Si(110) slab with H atoms on the remaining surface sites, band of the bend of SiH bonded to three Si (the higher in wavenumber of 2 such; one mode per cell) at the reacting site before the step SiH3CH3(g) → SiH2CH3* + H* (at two bonded surface atoms (bare Si and bare Si)), 1.3 nm² cell | DFT (PBEsol) (remark: not checked against measurements) | IIR per cell (E ⊥ surface) 0.2 km/mol
OH-terminated α-cristobalite SiO2(101) with 4.9 single Si-OH groups per nm², band of the rock of CH3 bonded to Si (the higher in wavenumber of 2 such; 2 modes per cell) at the reacting site after the step O-H* + SiMe2(NMe2)2 → O-SiMe2(NMe2)* + HNMe2, 1.6 nm² cell | DFT (PBEsol) (remark: not checked against measurements; the product may have lower forms; rough, from few k-points) | sum of the two in-plane components of the infrared intensity per cell 250 km/mol